DFT results

Within r2SCAN+rVV10, the band of the bend of OH bonded to Si (mixed with the bend of OH bonded to Hf and Si; one mode per cell) at the reacting site after the step Hf-O-H* + Ti(OMe)4 → Hf-O-Ti(OMe)3* + MeOH (earlier: HfCl4 binds at O-H and loses Cl as HCl, then H2O replaces the grafted group's Cl with OH, releasing HCl (three times)) on α-cristobalite SiO2(101) slab bearing 4.9 single silanols (≡Si-OH) per square nanometer of surface (1.6 nm² surface cell) (remark: such values missed their lab check in r2SCAN+rVV10; the product may have lower forms) is found to have a harmonic wavenumber of 1080 cm-1.